DFT results

Formula  Symmetry  System  Functional  Strain-induced change in total energy [meV/atom]  Mean biaxial stress (tension positive) [GPa]
ZnO  F-43m  +2.4% biaxial strain in the (001) plane  PET-OMat-S+D3(BJ) (machine-learned potential)  4.337  2.353